Computed values

Task: estimate the r2SCAN+rVV10 result for a loss peak (mostly the O-H stretch of OH bonded to two Zn) in the infrared difference spectrum (after less before, reacting groups only, field normal to the surface, 20 cm-1 line width) of the step O-H* + O-ZnEt* → (O)2Zn* + C2H6 (earlier: ZnEt2 binds at O-H and loses Et as C2H6) on amorphous InGaZnO4 surface carrying 6.9 × 10¹⁴ OH/cm² (simulation cell of 1.2 nm²) (remark: not checked against measurements; one small patch, and a learned potential made the glass; the product may have lower forms).
Answer: IR intensity loss per cell (equivalent single line of the same peak height) 11 km/mol

Q: What does r2SCAN+rVV10 give for a loss peak (mostly the umbrella of CH3 bonded to Si) in the infrared difference spectrum (after less before, reacting groups only, field normal to the surface, 20 cm-1 line width) of the step O-SiMe3* + AlMe3 → O-AlMe2* + SiMe4 (earlier: SiMe3(NMe2) binds at O-H and loses NMe2 as HNMe2) on α-cristobalite SiO2(101) with 4.9 single silanols per nm² (1.6 nm² cell) (remark: not checked against measurements; the product may have lower forms)?
A: The IR intensity loss per cell (equivalent single line of the same peak height) is 15 km/mol.

Q: What does r2SCAN+rVV10 give for a loss peak (mostly the O-H stretch of OH bonded to two Hf) in the infrared difference spectrum (after less before, reacting groups only, field normal to the surface, 20 cm-1 line width) of the step O-H* + SiMe3(NMe2) → O-SiMe3* + HNMe2 on amorphous HfO2 surface carrying 6.7 × 10¹⁴ OH/cm² (simulation cell of 1.2 nm²) (remark: not checked against measurements; one small patch, and a learned potential made the glass; the product may have lower forms)?
A: The IR intensity loss per cell (equivalent single line of the same peak height) is 43 km/mol.